compound	space group	method	remark	formation energy from the elements [eV per atom]
ScZrV2P2	I4mm	RPA@r2SCAN	-	-1.16
Zn7P	Fm-3m	BLYP	-	0.14
Ba2Mg2P2O	I4/mmm	GAM	-	-0.93
LiAu2SbS4	I-4	hybrid DFT (HSE06)	-	-0.26
Nb7Mo	P4/mmm	hybrid DFT (HSE06)	-	-0.02
ordered MgAs0.5P1.5	C2	hybrid DFT (HSE06)	-	-0.44
In3GaAlN5	R3m	hybrid DFT (HSE06)	-	-0.26
AlInSi2O7	C2	SCAN	doubtful: it includes the strain energy of another functional's geometry	-2.87
La2Co2I	P-6m2	SCAN	-	-0.66
Ni4NbV3	I4/mmm	optPBE-vdW	-	-0.16
MgZn3Se2Te2	Pm	BEEF-vdW	-	-0.71
Mg2PtGaO6	R3	DFT (PBEsol)	-	-1.73
HfTe2S	P2_1/m	r2SCAN+D3(BJ)	-	-0.94
NaBeP	P-6m2	RPA@r2SCAN	-	-0.60
Ga2Al2PSb3	R3m	DFT (PBEsol)	-	-0.14
Sc4GeO8	C2/m	DFT (PBEsol)	-	-3.11
YSF	Pnma	PET-MAD-S 1.6 (machine-learned potential)	-	-3.36
Ni2CuAl3	Cmmm	r2SCAN+rVV10	-	-0.54
RuTaCN	Amm2	BEEF-vdW	-	-0.10
Sc2InN	R-3m	DFT (LDA)	doubtful: it includes the strain energy of another functional's geometry	-1.42
MgZr	P4/nmm	LAK	doubtful: it relaxed to a cell whose proportions differ from the given one's by over 8%	-0.03
NaBiTi2O6	P4mm	DFT (PBEsol)	-	-2.52
RuRh2Al3	P4/mmm	DFT (r2SCAN)	-	-1.06
Ga2Sc2AlN5	R3m	optB86b-vdW	doubtful: it includes the strain energy of another functional's geometry	-1.19
YCuGa5	P4/mmm	mBEEF	-	-0.38
Mg2ZrTiN4	P2/m	DFT (LDA)	-	-1.94
Cd2MgSTe2	P3m1	PET-OMat-S (machine-learned potential)	-	-0.63
Hf2ZrS4Te2	P3m1	DFT (LDA)	doubtful: it includes the strain energy of another functional's geometry	-1.37
Sc3C2	R-3m	DFT (PBEsol)	-	-0.49
MgPd2	Fd-3m	MS0	-	-0.47
Ca2ScWO6	C2/m	DFT (LDA)	-	-3.29
SnGeSi	C2/m	SOGGA	doubtful: it includes the strain energy of another functional's geometry	0.07